Simulation summary

formula	system	theory	remark	result
hydroxylated m-HfO2(-111) with 2.3 terminal and 2.3 bridging OH groups per nm²	band of the umbrella of CH3 bonded to C (2 modes per cell) at the reacting site after the step O-H* + AlEt3 → O-AlEt2* + C2H6, simulation cell of 1.3 nm²	rev-vdW-DF2	not checked against measurements; the product may have lower forms	IR band intensity per simulation cell (electric field along the surface normal) 0.0 km/mol
Pbca-ZrO2 (antipolar orthorhombic polymorph)	epitaxial constraint: polar phase (011), biaxial strain +1%, orientation chosen by lowest energy for this phase	DFT-LDA	not checked against measurements	shortest pseudocubic lattice parameter 4.989 Å; intermediate pseudocubic lattice parameter 5.041 Å; largest pseudocubic lattice parameter 5.266 Å